According to LAK on r2SCAN geometries, a Ga atom (bonded to 4 O at 1.84 to 1.87 Å) in amorphous In-Ga oxide (In:Ga = 1:5) (defect-free, quenched sample 4) (remark: such values missed their lab check; a learned potential made the glass) has a C_Q(⁷¹Ga) of -20.6 MHz.

At the PBEsol on r2SCAN geometries level, niobium diffusion via vacancies in purple plague (AuAl2) (Fm-3m) (on Al's site, paired with a vacancy of Al) (remark: not checked against measurements) shows a solute–vacancy binding enthalpy at 0 K (positive when the pair is bound) of 0.52 eV.

According to r2SCAN with HSE06 band edges, the point defect Nb_Al in CuAu-ordered GaAlAs2 (an ordered alloy, in the growth that favours it most, with chemical potentials relative to the elements of -0.86 eV for Nb and -0.52 eV for Al) (remark: not checked against measurements) has a defect formation energy of the +2 charge state for EF at the valence band edge of 1.69 eV, a defect formation energy of the +1 charge state for EF at the valence band edge of 1.81 eV, a defect formation energy of the 0 charge state for EF at the valence band edge of 2.38 eV, a defect formation energy of the -1 charge state for EF at the valence band edge of 4.40 eV, a defect formation energy of the -2 charge state for EF at the valence band edge of 6.86 eV and a ΔHf (EF = E_VBM + Eg/2) of 2.38 eV.

At the rev-vdW-DF2 level, an ordered monolayer of the phosphonic acid C11H26NO3P (R-PO(OH)2 → RPO3H* + ½ H2, R = 11-aminoundecyl) on clean Al(111) (4.15 molecules per nm², 2 per cell) (remark: not checked against measurements) shows a work function of the bare surface of 4.23 eV.

According to PBEsol on r2SCAN geometries, an extra Rh atom in organosilicate glass (SiCOH) with CH2 as a quarter of its bridges (mean over cells' lowest sites) (remark: not checked against measurements; the glass is a bond-switching model) has an ε(0/1−) − Ev of 2.78 eV.

At the HSE06 on r2SCAN geometries level, a Zn atom (bonded to 4 O; 3.82 Å from the defect) at an O vacancy (charge +2; the missing O was bonded to 1 In and 2 Zn; nearest metals Zn at 2.2 Å, In at 2.2 Å, Zn at 2.2 Å, Zn at 2.5 Å and Zn at 2.8 Å) in amorphous In-Zn-O with In:Zn = 1:3 (remark: such values missed their lab check; a learned potential made the glass) shows a ⁶⁷Zn quadrupolar coupling constant C_Q of 15.7 MHz.

At the RPBE on r2SCAN geometries level, indium diffusion via vacancies in titanium carbide (TiC) (Fm-3m) (on C's site, paired with a vacancy of C) (remark: not checked against measurements; activation energies built on it missed their lab check) shows a barrier to long-range 3D migration of 2.85 eV and a highest transition-state energy among the impurity hops, referenced to the ground-state impurity–vacancy complex of 1.69 eV.

At the LAK on r2SCAN geometries level, an O atom (bonded to 3 In and 1 Zn; 3.34 Å from the defect) at interstitial H (charge -1; as a hydroxyl; nearest metals Zn at 2.4 Å, Ga at 2.4 Å, Ga at 2.5 Å, Ga at 2.7 Å and In at 2.9 Å) in amorphous 3:2:1 indium-gallium-zinc oxide (remark: such values missed their lab check; a learned potential made the glass; metals trap two of the electrons, and in HSE06 such forms are almost never as stable as charge +1; includes a lasting rearrangement of the glass) shows a C_Q(¹⁷O) of 1.79 MHz.

According to r2SCAN molecular dynamics, the recoil ejection of Cl from the surface of chlorinated m-HfO2(-111) with 2.3 on-top Cl and 6.9 bridge-site Cl per nm² (kick 50° from the outward normal at a random open azimuth to the Cl atom, which has 1 Cl-Hf bond to the surface and is outermost, 1.31 nm² cell at 0 K, one trajectory after a recoil of 9.236 eV) has an instantaneous restoring force experienced by Cl at time 11.64 fs of 1.73 eV/Å, an instantaneous restoring force experienced by Cl at time 25.7 fs of 1.13 eV/Å, an instantaneous restoring force experienced by Cl at time 39.38 fs of 0.83 eV/Å, an instantaneous restoring force experienced by Cl at time 55.43 fs of 0.70 eV/Å, an instantaneous restoring force experienced by Cl at time 73.83 fs of 0.52 eV/Å and an instantaneous restoring force experienced by Cl at time 94.5 fs of 0.26 eV/Å.

At the r2SCAN meta-GGA level, Cl on Se's site next to Mo on W's site in 2H-WSe2 (P63/mmc) (2H polytype, at the measured lattice, charge +1, Cs symmetry, atom: the defect's Cl, with 2 W and 1 Mo as neighbours) shows an Einstein wavenumber ν̃_E in the stiffest direction with the remaining atoms held fixed of 281 cm⁻¹, an Einstein wavenumber along the intermediate principal axis (all other atoms fixed) of 272 cm⁻¹ and a lowest vibrational wavenumber from the single-atom partial Hessian (all other atoms frozen) of 269 cm⁻¹.

According to r2SCAN ΔSCF, a Ga atom (with a share of the trapped electrons; neighbours O at 1.88, 1.95 and 1.97 Å; nearest metal In at 2.91 Å; 1.35 Å from the defect) at an O vacancy with one H 2.6 Å away (charge -1; as H on metal; the missing O was bonded to 1 In and 2 Ga; the metals nearest to the vacant site are Ga at 1.4 Å, In at 1.9 Å, Ga at 2.1 Å, Zn at 3.1 Å and Ga at 3.4 Å) in amorphous 1:4:1 indium-gallium-zinc oxide (remark: not checked against measurements; a learned potential made the glass; metals trap two of the electrons, and in HSE06 such forms are almost never as stable as charge +1; without the cell's charged background, about 0.2 eV higher per unit of positive charge) has a Ga 2p binding energy relative to the average for gallium in the defect-free film of -0.62 eV.

According to HSE06 hybrid DFT, the point defect Ni_i in γ-indium monoselenide (remark: a lower state may be missing; less sure for a partly filled d or f shell; this method missed its lab check) has an ε(1+/0) − Ev of 0.70 eV and an Ec − ε(1+/0) of 0.45 eV.

According to r2SCAN+rVV10//rev-vdW-DF2, the reaction AlH(CH3)2* → Al(CH3)2* + H* on Al-terminated θ-CuAl2(001) precovered with 2.2 hfac per nm² (1.83 nm² cell, hfac: hexafluoroacetylacetonate) (remark: this method puts whole depositions too far uphill; the layer rearranges into a lower form than its reference; the layer has a lower arrangement that the search missed; the search may have missed a lower arrangement of the layer) has a ΔrE for separately adsorbed species of 0.09 eV.

At the r2SCAN meta-GGA level, diffusion of Nb along the coincidence interface between Rh(111) and Ti-terminated TiN(111) (matched at 16:13 surface cells, rotated by 13.9°, TiN strained by -0.4% and -0.4%) (remark: this method missed its lab check; an idealized interface; metastable, as the host can rebuild around the defect) shows a segregation energy, E_seg, with respect to the most stable bulk site in Rh (negative for attraction) of 0.19 eV.

At the DD-r2SCAN level, the point defect N_i in bixbyite indium oxide (Ia-3) (net spin 1 μB at charge +2 and 2 μB at charge +1) shows a configuration coordinate displacement ΔQ for the +2/+1 transition of 7.83 amu^½ Å and a largest atom displacement on changing charge state, +2/+1 of 1.09 Å.

According to RPBE//rev-vdW-DF2, the reaction H2* → 2 H* on Ru(0001) precovered with 0.6 cymene per nm² (1.59 nm² cell, cymene: p-cymene) (remark: any barrier to entering the layer is left out) has an apparent activation energy relative to the gas-phase reactant of -0.21 eV.

At the LAK on r2SCAN geometries level, an In atom (with a share of the trapped electrons; neighbours O at 2.19, 2.24, 2.28 and 2.38 Å; nearest metal In at 2.81 Å; 2.91 Å from the defect) at interstitial H (charge -1; as a hydroxyl; nearest metals Zn at 2.4 Å, In at 2.6 Å, In at 2.9 Å, In at 3.0 Å and In at 3.0 Å) in amorphous In-Zn oxide (In:Zn = 5:1) (remark: such values missed their lab check, which had only other elements; a learned potential made the glass; the structure isn't a minimum in HSE06; it may ionize in a larger cell; metals trap two of the electrons, and in HSE06 such forms are almost never as stable as charge +1; includes a lasting rearrangement of the glass) shows a ¹¹⁵In quadrupolar coupling constant C_Q of -252 MHz and a η (EFG) of 0.53.

At the harmonic transition-state theory on optB88-vdW//rev-vdW-DF2 level, the bond-breaking step that turns adsorbed CH2CHNCCH2 into adsorbed CH2CNCCH2 plus hydrogen adatom on Co/Si-terminated CoSi2(110) (remark: the same calculation in rev-vdW-DF2 missed its lab check on barriers; the surface itself rearranges) shows a log10(kf/s⁻¹) at 200 °C of 5.0, a log10(kf/s⁻¹) at 300 °C of 6.5 and a log10(kf/s⁻¹) at 400 °C of 7.7.

At the r2SCAN molecular dynamics level, the recoil ejection of MoCl from the surface of clean Mo(100) surface after addition of 5.1 Cl/nm² (kick along the outward normal to the group MoCl as a whole with ligands that it shared with its neighbours, which has 9 Mo-Mo and 1 Cl-Mo bonds to the surface and whose Mo lies 2.12 Å below the highest atom, 0.79 nm² cell at 0 K, one trajectory after a recoil of 8.187 eV) shows a potential energy change ΔV at 15.91 fs along the trajectory of 1.32 eV, a potential energy change ΔV at 33.62 fs along the trajectory of 2.99 eV, a potential energy change ΔV at 53.78 fs along the trajectory of 4.19 eV, a potential energy change ΔV at 76.45 fs along the trajectory of 5.07 eV, a potential energy change ΔV at 105.03 fs along the trajectory of 5.84 eV and a potential energy change ΔV at 135.85 fs along the trajectory of 6.25 eV.

At the PBE0-D3(BJ)/SMD//B3LYP-D4 level, the aqueous-phase reaction Si(OH)3-Si(GeH3)3 + H2O (Si–Si cleavage, SiGe cluster model) (3 further explicit waters, in pure water, direct path with no adduct) (remark: this method missed its lab check; the change with temperature is unreliable) shows a lg(k/s⁻¹) per bond from Eyring theory in pure H2O at 80 °C of -0.4 and a lg(k/s⁻¹) per bond from Eyring theory in pure H2O at 160 °C of 0.4.

According to r2SCAN+rVV10, a parallel bilayer of Bi2Te3 sliding from AbCaB CaBcA to AbCaB AbCaB stacking (sites lettered from the bottom, anions in capitals) (remark: not checked against measurements) has an interlayer binding energy (in AbCaB CaBcA stacking) of 18.91 meV/Å², a sliding barrier (out of AbCaB CaBcA stacking) of 41.30 meV per unit cell, a sliding barrier per area (out of AbCaB CaBcA stacking) of 2.497 meV/Å², a sliding barrier (out of AbCaB AbCaB stacking) of 16.90 meV per unit cell and a peak interlayer shear stress (out of AbCaB CaBcA stacking) of 475 MPa.

According to r2SCAN meta-GGA, the Si_Ga–N_As pair in gallium arsenide (GaAs) (charge -1, Cs symmetry, atom: the defect's N, with 1 Si and 2 Ga as neighbours) has an Einstein wavenumber ν̃_E in the stiffest direction with the remaining atoms held fixed of 726 cm⁻¹, an Einstein wavenumber along the intermediate principal axis (all other atoms fixed) of 527 cm⁻¹ and a lowest vibrational wavenumber from the single-atom partial Hessian (all other atoms frozen) of 235 cm⁻¹.

At the HSE06 on r2SCAN geometries level, an O atom (bonded to 3 In; 2.82 Å from the defect) at an O vacancy holding one H (charge -1; as H on metal; the missing O was bonded to 2 In, 1 Ga and 1 Zn; nearest metals In at 2.1 Å, Zn at 2.1 Å, Ga at 2.3 Å, In at 2.9 Å and Ga at 3.4 Å) in amorphous 2:3:1 indium-gallium-zinc oxide (remark: such values missed their lab check; a learned potential made the glass; it may ionize in a larger cell; metals trap two of the electrons, and in HSE06 such forms are almost never as stable as charge +1) shows a C_Q(¹⁷O) of 5.84 MHz.

According to r2SCAN on HSE06 geometries, the O_i–La_Al pair in α-alumina (R-3c) (charge +1, spin 1/2, about C1 symmetry, nucleus: O with 1 O at 1.32 Å, 2 Al at 1.89 to 2.09 Å and 1 La at 2.61 Å, 1.32 Å from the atom with the most spin) (remark: in a test radical the isotropic part was over 25% off the all-electron value) has a ¹⁷O isotropic hyperfine coupling constant of -36.7 MHz and an axial component of the ¹⁷O hyperfine tensor, (A∥ − A_iso)/2 of -52.6 MHz.

According to r2SCAN+rVV10//rev-vdW-DF2, the reaction Ni(C2H5)Cl* → Ni(C2H4)Cl* + H* on Ni(111) (remark: this method puts whole depositions too far uphill) has a ΔrE for separately adsorbed species of -0.38 eV.

At the r2SCAN meta-GGA level, an O atom (bonded to 4 In; 3.62 Å from the defect) at an O vacancy (charge 0; the missing O was bonded to 4 In; nearest metals In at 2.0 Å, In at 2.1 Å, In at 2.5 Å, In at 2.7 Å and Ga at 3.4 Å) in amorphous 4:1:1 indium-gallium-zinc oxide (remark: such values missed their lab check; a learned potential made the glass) shows a C_Q(¹⁷O) of 2.28 MHz and a η (EFG) of 0.81.

At the r2SCAN molecular dynamics level, the recoil ejection of SiO from the surface of Si0.5Ge0.5(100) (2×1), H-capped on every dimer atom, with 13.1 nm⁻² of extra O added (kick along the outward normal to the group SiO as a whole with ligands that it shared with its neighbours, which has 3 Si-O and 1 O-Si bonds to the surface and whose Si lies 4.83 Å below the highest atom, 1.22 nm² cell at 0 K, one trajectory after a recoil of 22.4 eV) shows a normal kinetic energy of SiO at 5.53 fs of 18.86 eV, a normal kinetic energy of SiO at 11.58 fs of 13.01 eV, a normal kinetic energy of SiO at 18.76 fs of 8.78 eV, a normal kinetic energy of SiO at 28.63 fs of 5.95 eV, a normal kinetic energy of SiO at 38.99 fs of 4.21 eV and a normal kinetic energy of SiO at 50.54 fs of 3.38 eV.

At the rev-vdW-DF2 on r2SCAN+rVV10 geometries level, one N2 molecule in amorphous MgSiO3 (at one cell's bottleneck, in a ring of 3 Mg, 3 Si and 6 O atoms, centred 1.86 Å from the nearest atom of the undisturbed glass, closest contact N to O 2.41 Å) (remark: not checked against measurements; a learned potential made the glass; bonds of the glass change; one of the path's saddles is unconfirmed, so the barrier may be too low; a lower path may be missing) shows an ETS − E_gas for permeation (TS: highest point of the easiest path through the glass, gas: free-gas reference state) of 3.67 eV and an overall diffusion barrier along the optimal minimum-energy path (MEP) through the glass, referenced to the lowest-energy site of 3.20 eV.

According to r2SCAN ΔSCF on r2SCAN+rVV10 geometries, a C atom (bonded to H and 2 C; C-C 1.39 Å) of intact adsorbed aniline on AlN(0001), with three F for every four top Al atoms (coverage 1.00 per nm²) (remark: its lab check passed, but had no case like this; the slab has an unscreened polarization field; the slab's own field lowers the top's lines by roughly 0.55 eV against the substrate's; a bond of the surface opens) has a C 1s binding energy (referenced to the vacuum level of the adsorbate-free surface, calibrated to one measured line) of 290.81 eV.

At the TASK level, V_N defect in the interface region of HfO2 on GaN(0001) (1.5 Å into the GaN from interface 1, the Ga face, (0001), of GaN against HfO2, at a site bonded to 4 Ga) (remark: one site in one model; a metastable level in HSE06; the defect moves or rebonds away from this site; includes a wider rearrangement of the stack; the same calculation in HSE06 missed its lab check) shows a defect transition level (+2/+1) above EV of GaN of 1.09 eV.

According to HSE06 (partly with r2SCAN force constants) + T-matrix, the point defect Zn_Al in zincblende aluminum phosphide (F-43m) (charge -1) (remark: not checked against measurements; the defect's scattering is probably a little low; a charged defect's resonance can depend on the cell's size) has a ν_res, lowest resonant scattering frequency of phonons, sharp or broad, from phase shifts of 3.0 THz.

According to RPBE, interstitial N at the Σ5 (310)[001] symmetric tilt grain boundary in fcc Cu (one N atom per 0.20 nm² of boundary, pulled along its normal at 0 K with the lateral lattice held, 40-site bicrystal 3.6 Å across at its narrowest with boundaries 12 Å apart) (remark: not checked against measurements; usually a few % past an instability) has an ideal tensile strength (ITS, max. normal stress) of 9.4 GPa.